At the r²SCAN+rVV10 level, Hf4Co3Au (#6) (keeping the Hf4Pt3Au lattice) shows a calculated band gap of 0.00 eV.
According to HSE06 hybrid DFT, MgC2 (#136) has a calculated band gap of 3.72 eV.